First-principles data

* rock-salt GeSe: r2SCAN meta-GGA optical reflectivity R at 450 nm 69 %, optical reflectivity R at 550 nm 77 %, optical reflectivity R at 633 nm 69 %, optical reflectivity R at 650 nm 68 %
* rock-salt HoAs: r2SCAN meta-GGA optical reflectivity R at 450 nm 35 %, optical reflectivity R at 550 nm 35 %, optical reflectivity R at 633 nm 37 %, optical reflectivity R at 650 nm 38 %
* B1 C3 Y3 in Cmcm: r2SCAN meta-GGA optical reflectivity R at 450 nm 29 %, optical reflectivity R at 550 nm 30 %, optical reflectivity R at 633 nm 32 %, optical reflectivity R at 650 nm 33 %
* Bi2 Cu1 La1 in P4/nmm: r2SCAN+rVV10 optical reflectivity R at 450 nm 54 %, optical reflectivity R at 550 nm 49 %, optical reflectivity R at 633 nm 50 %, optical reflectivity R at 650 nm 50 %
* Rh5 Sn4 Sr2 in Fmmm: r2SCAN meta-GGA optical reflectivity R at 450 nm 43 %, optical reflectivity R at 550 nm 49 %, optical reflectivity R at 633 nm 55 %, optical reflectivity R at 650 nm 56 %
* Sr2IrP in P21/m: r2SCAN+rVV10 optical reflectivity R at 450 nm 36 %, optical reflectivity R at 550 nm 36 %, optical reflectivity R at 633 nm 40 %, optical reflectivity R at 650 nm 39 %
* Co1 Fe1 Si2 Y2 in P-4m2: r2SCAN meta-GGA optical reflectivity R at 450 nm 34 %, optical reflectivity R at 550 nm 40 %, optical reflectivity R at 633 nm 47 %, optical reflectivity R at 650 nm 49 %
* Ir1 Mg1 Y1 in P-62m: r2SCAN meta-GGA optical reflectivity R at 450 nm 57 %, optical reflectivity R at 550 nm 56 %, optical reflectivity R at 633 nm 58 %, optical reflectivity R at 650 nm 58 %
* Ag3 Mn4 O12 Zr1 in Im-3: r2SCAN+U optical reflectivity R at 450 nm 30 %, optical reflectivity R at 550 nm 31 %, optical reflectivity R at 633 nm 29 %, optical reflectivity R at 650 nm 28 %
* LuRhIn in Pnma: r2SCAN meta-GGA optical reflectivity R at 450 nm 58 %, optical reflectivity R at 550 nm 50 %, optical reflectivity R at 633 nm 52 %, optical reflectivity R at 650 nm 52 %
* Al2 Ir3 Sc1 in P4/mmm: r2SCAN meta-GGA optical reflectivity R at 450 nm 43 %, optical reflectivity R at 550 nm 45 %, optical reflectivity R at 633 nm 50 %, optical reflectivity R at 650 nm 50 %
* Mo4BeB3 in Pmm2: r2SCAN meta-GGA optical reflectivity R at 450 nm 47 %, optical reflectivity R at 550 nm 51 %, optical reflectivity R at 633 nm 54 %, optical reflectivity R at 650 nm 55 %
* Ag2 S1 Te2 in C2/m: r2SCAN+rVV10 optical reflectivity R at 450 nm 25 %, optical reflectivity R at 550 nm 22 %, optical reflectivity R at 633 nm 27 %, optical reflectivity R at 650 nm 29 %
* Cr1 Ti1 V2 in P4/mmm: r2SCAN meta-GGA optical reflectivity R at 450 nm 53 %, optical reflectivity R at 550 nm 52 %, optical reflectivity R at 633 nm 48 %, optical reflectivity R at 650 nm 48 %
* Mg1 P2 Pd8 in C2/m: r2SCAN meta-GGA optical reflectivity R at 450 nm 52 %, optical reflectivity R at 550 nm 53 %, optical reflectivity R at 633 nm 57 %, optical reflectivity R at 650 nm 57 %
* La6SbP2S3 in C2/m: r2SCAN+rVV10 optical reflectivity R at 450 nm 28 %, optical reflectivity R at 550 nm 26 %, optical reflectivity R at 633 nm 19 %, optical reflectivity R at 650 nm 18 %
* Eu1 Ge2 Zn2 in I4/mmm: r2SCAN meta-GGA optical reflectivity R at 450 nm 53 %, optical reflectivity R at 550 nm 51 %, optical reflectivity R at 633 nm 52 %, optical reflectivity R at 650 nm 52 %
* Mg2GaAl in P4/mmm: r2SCAN meta-GGA optical reflectivity R at 450 nm 83 %, optical reflectivity R at 550 nm 78 %, optical reflectivity R at 633 nm 74 %, optical reflectivity R at 650 nm 72 %
* Hf2TaFe in P4/mmm: r2SCAN meta-GGA optical reflectivity R at 450 nm 47 %, optical reflectivity R at 550 nm 54 %, optical reflectivity R at 633 nm 58 %, optical reflectivity R at 650 nm 59 %
* In1 Pt2 Rh1 in I-4m2: r2SCAN meta-GGA optical reflectivity R at 450 nm 59 %, optical reflectivity R at 550 nm 64 %, optical reflectivity R at 633 nm 61 %, optical reflectivity R at 650 nm 60 %
* YRh2Zn in Fm-3m: r2SCAN meta-GGA optical reflectivity R at 450 nm 50 %, optical reflectivity R at 550 nm 53 %, optical reflectivity R at 633 nm 46 %, optical reflectivity R at 650 nm 50 %
* Cu2 Si3 Sr3 in Cmcm: r2SCAN meta-GGA optical reflectivity R at 450 nm 37 %, optical reflectivity R at 550 nm 46 %, optical reflectivity R at 633 nm 45 %, optical reflectivity R at 650 nm 45 %
* Bi2 Mg2 Pd1 in Ibam: r2SCAN meta-GGA optical reflectivity R at 450 nm 46 %, optical reflectivity R at 550 nm 30 %, optical reflectivity R at 633 nm 43 %, optical reflectivity R at 650 nm 49 %
* Cu2Au in I4/mmm: r2SCAN meta-GGA optical reflectivity R at 450 nm 57 %, optical reflectivity R at 550 nm 68 %, optical reflectivity R at 633 nm 75 %, optical reflectivity R at 650 nm 77 %
* Co4 Ge6 Zn1 in I-42m: r2SCAN meta-GGA optical reflectivity R at 450 nm 48 %, optical reflectivity R at 550 nm 47 %, optical reflectivity R at 633 nm 44 %, optical reflectivity R at 650 nm 44 %
* SrPd3Al5 in Cmcm: r2SCAN meta-GGA optical reflectivity R at 450 nm 41 %, optical reflectivity R at 550 nm 58 %, optical reflectivity R at 633 nm 71 %, optical reflectivity R at 650 nm 72 %
* As1 Au3 Ba1 in I4mm: r2SCAN meta-GGA optical reflectivity R at 450 nm 50 %, optical reflectivity R at 550 nm 50 %, optical reflectivity R at 633 nm 48 %, optical reflectivity R at 650 nm 49 %
* Sc2RuAu in Fm-3m: r2SCAN meta-GGA optical reflectivity R at 450 nm 41 %, optical reflectivity R at 550 nm 41 %, optical reflectivity R at 633 nm 47 %, optical reflectivity R at 650 nm 49 %
* B2 Ca1 Ni2 in C2/c: r2SCAN meta-GGA optical reflectivity R at 450 nm 51 %, optical reflectivity R at 550 nm 50 %, optical reflectivity R at 633 nm 51 %, optical reflectivity R at 650 nm 52 %
* Ag1 In1 Y1 in P-62m: r2SCAN meta-GGA optical reflectivity R at 450 nm 46 %, optical reflectivity R at 550 nm 49 %, optical reflectivity R at 633 nm 56 %, optical reflectivity R at 650 nm 55 %
* CuSeS in P2/m: r2SCAN meta-GGA optical reflectivity R at 450 nm 27 %, optical reflectivity R at 550 nm 18 %, optical reflectivity R at 633 nm 23 %, optical reflectivity R at 650 nm 26 %
* Bi4 Cu1 Pd15 in P4/mmm: r2SCAN meta-GGA optical reflectivity R at 450 nm 64 %, optical reflectivity R at 550 nm 66 %, optical reflectivity R at 633 nm 66 %, optical reflectivity R at 650 nm 66 %